According to r²SCAN+rVV10, Mo on Al's site near the interface of amorphous Al2O3 on monolayer MoS2 (2.3 Å into the amorphous Al2O3 from interface 1, at a site bonded to 4 O) (remark: one site in one model; one charge is only metastable; includes a wider rearrangement of the stack; not converged with the cell's size; a broken-symmetry spin state; its depth differs with its charge; the same calculation in HSE06 missed its lab check) has a 0/-1 transition energy above the valence-band top of single-layer MoS2 of 2.35 eV.